Computed values

L10 RhV(101), 8.7-Å-thick slab | DFT-HSE06 (remark: doubtful: it includes the strain energy of another functional's geometry) | surface energy: 2.58 J/m2
Ag5Pb2O6 (space group P-31m), neutral He interstitial, 39-atom cell | DFT-r2SCAN | largest shift of a host atom: 0.935 Å
RuCu3Ag4Co4 (space group Cm) | DFT-HSE06 | computed band gap: 0.00 eV
HgCu2GeS2Te2(110) (space group Fmm2), 11.6-Å-thick slab | DFT-PBEsol | electron affinity: 4.56 eV